First-principles data

BiAsOS2 [Ima2] by DSH -> computed E_gap 0.98 eV